Simulation summary

Task: estimate the PBE0-D3(BJ) on r2SCAN+rVV10 geometries result for the reaction Zn-O + HBr → Zn-Br + H-O of one molecule with one Zn-O bond in InGaZnO4 in the amorphous state (for one 2.05 Å bond chosen for a low-energy transition state, attacked Zn bonded to 4 O, leaving O bonded to 2 Ga and 2 Zn at 99°, 113° and 126° to that bond) (remark: a learned potential made the glass; the molecule falls apart with no barrier).
Answer: computed gap of the cell at Γ (in the product) 3.10 eV

Q: What does PBE0-D3(BJ) on r2SCAN+rVV10 geometries give for the reaction Ge-Se + HCl → Ge-Cl + H-Se of one molecule with one Ge-Se bond in GeSe in the amorphous state (at one Ge–Se bond taken as typical, 2.4 Å long and at 96° to the leaving atom's other bond, attacked Ge coordinated to 2 Se and 2 Ge, leaving Se to 2 Ge) (remark: a learned potential made the glass; the highest of 2 saddles; the attacked bond doesn't fully break)?
A: The computed gap of the cell at Γ (at the transition state) is 1.77 eV.

Q: What does r2SCAN+rVV10 give for the reaction Si-N + HCl → Si-Cl + H-N of one molecule with one Si-N bond in amorphous Si4O5N2 (at one 1.71 Å bond picked as typical, with the attacked Si bonded to 1 O and 3 N, and the leaving N to 3 Si at angles of 113° and 119° to the bond) (remark: a learned potential made the glass)?
A: The computed gap of the cell at Γ (before the molecule comes) is 4.91 eV and the computed gap of the cell at Γ (with the molecule beside it, before it reacts) is 4.89 eV.

Task: estimate the PBE0-D3(BJ) on r2SCAN+rVV10 geometries result for the reaction Si-O + HCl → Si-Cl + H-O of one molecule with one Si-O bond in normal-density SiO2 continuous random network generated by bond switching (scission of a representative 1.62 Å bond, with 4 O around the attacked silicon and 2 Si subtending 156° at the leaving oxygen) (remark: the glass is a bond-switching model).
Answer: computed gap of the cell at Γ (before the molecule comes) 8.32 eV and computed gap of the cell at Γ (with the molecule beside it, before it reacts) 7.72 eV